Simulation summary

When an O atom (bonded to 4 Ga; to 3 Ga without the defect; 3.33 Å from the defect) at interstitial H (charge -1; as a hydroxyl; nearest metals Ga at 2.4 Å, Ga at 2.4 Å, Ga at 2.6 Å, Ga at 2.6 Å and Ga at 2.6 Å) in Ga$_2$O$_3$ in the amorphous state is calculated with HSE06 on r2SCAN geometries (remark: such values missed their lab check; a learned potential made the glass; metals trap two of the electrons; includes a lasting rearrangement of the glass; the sign means little, as η is near 1), the ¹⁷O QCC (C_Q) is -2.28 MHz.